DFT results

| Crystal | Space group | System | Theory | Density of states within about 0.2 eV of the Fermi level [states/eV per atom] |
|---|---|---|---|---|
| tetragonal YRuSi(100) surface | P4/nmm | 14.6 Å film | r²SCAN+SOC | 0.722 |
| Rh3Ga | - | (111) film, about 13 Å thick, with Pt for the outermost Ga | HSE06 | 0.571 |